First-principles data

RuWO4 [Cmmm] | r2SCAN+U | bulk modulus 261 GPa
Zr4BeB7 [Cmm2] | r²SCAN | bulk modulus 226 GPa
InSnGeTe3 [P3m1] | r²SCAN | bulk modulus 44 GPa
K2BaSnSeS3 [Cc] | r²SCAN | bulk modulus 24 GPa
Y3Ta3OsIr4PtSb6 [Pmm2] | r²SCAN | bulk modulus 145 GPa
Cu2HgSiTe2Se2 [C2] | r2SCAN+rVV10 | bulk modulus 62 GPa
Tc5Si3 [I4/mcm] | GGA-PBEsol | bulk modulus 283 GPa
YRu2GeC [Cmcm] | GGA-PBEsol | bulk modulus 186 GPa
ordered Mg2.25Zn0.75N2 [P4/mmm] | r²SCAN | bulk modulus 90 GPa
Be2PdO3 [P42/mmc] | r²SCAN | bulk modulus 210 GPa
calcite-type FeBO3 | r2SCAN+U | bulk modulus 196 GPa; vs experimental value: bulk modulus = 223.5 GPa (trigonal, 298 K, adiabatic, Hill average of single-crystal stiffnesses, Brillouin scattering)
V11ReSi4 [P-42m] | r²SCAN | bulk modulus 218 GPa
SbBO3 [R-3c] | r²SCAN | bulk modulus 136 GPa
ordered Hf0.5Zr0.5S3 [Pm] | r2SCAN+rVV10 | bulk modulus 44 GPa
Co3RuN4 [P-43m] | r²SCAN | bulk modulus 195 GPa
AuHgIn [R-3m] | r²SCAN | bulk modulus 64 GPa